- Ni3Cu(110) surface (space group P4/mmm, No. 123), 7.0 Å film: r2SCAN work function φ 4.8 eV
- MgCdSTe(11-20) surface (space group R3m, No. 160), 6.5 Å film: r2SCAN ionisation energy 5.7 eV
- PbSnS2 (space group C2/m, No. 12), V_S× (site 4 of 4), 48-atom cell: vdW-DF3-opt1 theoretical largest gap near EF 0.269 eV, theoretical HOMO-LUMO gap 0.000 eV; vs measured: undoped PbSnS2 (Pnma): optical gap 1.05 eV
- K2CdSbH (space group P21/m, No. 11): PET-OMAD-S (machine-learned potential) cell volume per atom 28 Å³ per atom
- Ta5Sn (space group Cmmm, No. 65): r2SCAN+SOC enthalpy of formation 0.0 eV atom⁻¹
- TiSn3S7Se (space group R3m, No. 160), V_S× (site 2 of 3), 24-atom cell, from the pure elements: PBEsol energy of formation 1.0 eV
- Cu5Si(10-10) surface (space group P-62m, No. 189), 15.2 Å film: HSE06 theoretical band gap 0.0 eV
- InGa3Se4 (space group Pm-3m): optB88-vdW B0 54 GPa